Calculated properties

Within r2SCAN+rVV10, YBi3O4Se2 (Amm2) is found to have an orientationally averaged effective hole mass (harmonic average) of 0.548 m0 and an energy relative to the composition-weighted average of Bi2O2Se and Y2O2Se in their I4/mmm forms of 1.581 meV per atom.

the strontium molybdenum tungsten sulfide Sr2MoW3S12 (C2) was studied in r2SCAN (remark: doubtful), where its orientationally averaged effective hole mass (harmonic average) equals 0.658 m0.

PtTi2S4Se2 (Cm) was studied in LDA (remark: doubtful: the gap is so narrow that the bands may be inverted), where its orientationally averaged effective hole mass (harmonic average) equals 0.445 m0.

Within GAM, Pb2TiSnO6 (P4/mmm) (remark: doubtful) is found to have an orientationally averaged effective hole mass (harmonic average) of 1.683 m0.